{"formula": "chromium nitride (CrN)", "sg": "P-6m2", "case": "(11-20) face, 5.3 Å film", "xc": "GGA-PBEsol", "remark": "doubtful", "γ_surf [J/m²]": 2.96}
{"formula": "δ′-dititanium nitride", "sg": "I4_1/amd", "case": "(0 0 1) face, 11.0 Å film", "xc": "r²SCAN", "remark": "doubtful: it includes the strain energy of another functional's geometry", "γ_surf [J/m²]": 2.02}
{"formula": "NiAs-type palladium antimonide", "case": "(11-20) face, 6.1 Å film", "xc": "SevenNet-0 (machine-learned potential)", "γ_surf [J/m²]": 0.60}
{"formula": "AuCuSb2", "sg": "P-3m1", "case": "(10-10) surface, 14.8 Å film", "xc": "LDA", "remark": "doubtful: it includes the strain energy of another functional's geometry", "γ_surf [J/m²]": 0.63}
{"formula": "stishovite (silica)", "case": "(1 0 0) face, 14.7 Å film", "xc": "LAK", "remark": "doubtful: it includes the strain energy of another functional's geometry", "γ_surf [J/m²]": 1.31, "lab value": "SiO2 (phase not stated): mean surface energy 0.307 J/m² (silica)"}
{"formula": "HfNF", "sg": "Pmn21", "case": "(100) surface, 6.6 Å film", "xc": "GGA-PBE", "γ_surf [J/m²]": 1.54}
{"formula": "Pt2Mo-type Ni2V", "case": "(0 0 1) face, 11.3 Å film", "xc": "GGA-PBEsol", "γ_surf [J/m²]": 3.05}
{"formula": "Rh2LiAs", "sg": "Fm-3m", "case": "(1 1 0) face, 10.3 Å film", "xc": "SevenNet-0 (machine-learned potential)", "γ_surf [J/m²]": 1.08}
{"formula": "SnPbTe2", "sg": "R-3m", "case": "(11-20) face, 8.9 Å film", "xc": "SCAN", "remark": "doubtful: it includes the strain energy of another functional's geometry", "γ_surf [J/m²]": 0.25}
{"formula": "diyttrium carbide electride", "case": "(11-20) face, 8.9 Å film", "xc": "r²SCAN+rVV10", "remark": "doubtful: it includes the strain energy of another functional's geometry", "γ_surf [J/m²]": 1.57}
{"formula": "TaWMo", "sg": "I4mm", "case": "(110) surface, 6.7 Å film", "xc": "GGA-PBE", "remark": "doubtful: it includes the strain energy of another functional's geometry", "γ_surf [J/m²]": 3.21}
{"formula": "ZrLa2BaO6", "sg": "P2_1/c", "case": "(0 0 1) face, 12.0 Å film", "xc": "GGA-PBEsol", "γ_surf [J/m²]": 0.61}